Calculated properties

1. SnGe4SeTe4 (R3m): PET-OMAD-S (machine-learned potential) V/N 26 Å³ per atom